{"formula": "MgCl2(10-14)", "case": "top Mg atom (originally bonded to 5 Cl) carrying 2 CH3CN, 1.56 nm² slab cell", "xc": "r²SCAN+rVV10", "remark": "a state may be metastable", "atomic charge of Mg from Bader analysis [e]": 1.76, "total Bader charge on the ligands [e]": -0.01, "Δz(Mg), outward positive [angstrom]": 0.30, "length of the shortest bond between Mg and a surface atom [angstrom]": 2.42, "number of remaining Mg–surface bonds": 4}
{"formula": "ordered Hf0.5Zr0.5O2", "sg": "Cmmm, orthorhombic", "case": "Mg_{Zr}", "xc": "r2SCAN", "remark": "this charge state isn't settled", "QTAIM charge of the Mg atom with the defect in the +1 charge state [e]": 1.77, "QTAIM charge of the Mg atom with the defect in the -2 charge state [e]": 1.77}